First-principles data

| crystal | symmetry | case | functional | remark | result |
|---|---|---|---|---|---|
| α-quartz SiO2 | P3221, no. 154 | Si-site Ir, net spin 2 μB at charge +1 and 3 μB at charge 0, in a metastable form at charge +1 | HISS | such barriers missed their lab check, and real ones can be far lower | Marcus capture barrier (hole capture at charge 0) 0.12 eV |
| atomic C on the Si-terminated C54-TiSi2(111) surface | - | axes a < b < c, 1.5 C atoms/nm², most stable site | rev-vdW-DF2 | this method missed its lab check on pure metals; the clean surface is partly reconstructed; a host atom moved far off its site | adsorption energy (C taken from gaseous CH4 minus 2 H2, negative if exothermic) 1.51 eV |
| amorphous InGaZnO4 (cooled at 3 K/ps) | - | O atom (bonded to 1 In and 2 Ga; 2.50 Å from the defect) at an O vacancy holding two H (charge 0; as two H on metals; the missing O was bonded to 1 In, 1 Ga and 1 Zn; nearest metals Zn at 2.1 Å, In at 2.1 Å, Zn at 2.7 Å, Ga at 3.0 Å and Ga at 3.1 Å) | LAK on r²SCAN geometries | such values missed their lab check; a learned potential made the glass | quadrupole coupling C_Q of ¹⁷O 5.22 MHz |
| missing O atom with F added, near the boundary of amorphous HfO2 on amorphous InGaZn4O7 | - | 0.6 Å into the amorphous InGaZn4O7 from interface 1 | r2SCAN meta-GGA | one site in one model; a nearby site is lower; a lower state of another sort isn't counted; includes a wider rearrangement of the stack; a lower structure may be missing; not checked against measurements | binding energy (positive if bound) relative to a free F atom (Fermi level at the VBM of amorphous InGaZn4O7) 4.02 eV; binding energy (positive if bound) relative to a free F atom (Fermi level at mid-gap of amorphous InGaZn4O7) 4.69 eV; binding energy (positive if bound) relative to a free F atom (Fermi level at the CBM of amorphous InGaZn4O7) 5.35 eV |